First-principles data

formula & symmetry & functional & result \\
\hline
hafnium tetrafluoride & P2$_1$/c, No. 14 & r2SCAN meta-GGA & rms atomic displacement of hafnium per Cartesian direction at 0 K 0.027 Å; rms atomic displacement of fluorine per Cartesian direction at 0 K 0.058 Å \\
yttrium oxysulfate & C2/c, No. 15 & r2SCAN meta-GGA & rms atomic displacement of yttrium per Cartesian direction at 0 K 0.036 Å; rms atomic displacement of sulfur per Cartesian direction at 0 K 0.040 Å; rms atomic displacement of oxygen per Cartesian direction at 0 K 0.057 Å \\
TaPt$_3$ & Pmmn, No. 59 & r2SCAN meta-GGA & rms atomic displacement of tantalum per Cartesian direction at 0 K 0.028 Å; rms atomic displacement of platinum per Cartesian direction at 0 K 0.028 Å \\
K3Tm(PO4)2 & P21/m & r2SCAN meta-GGA & rms atomic displacement of potassium per Cartesian direction at 0 K 0.057 Å; rms atomic displacement of thulium per Cartesian direction at 0 K 0.032 Å; rms atomic displacement of phosphorus per Cartesian direction at 0 K 0.040 Å; rms atomic displacement of oxygen per Cartesian direction at 0 K 0.061 Å \\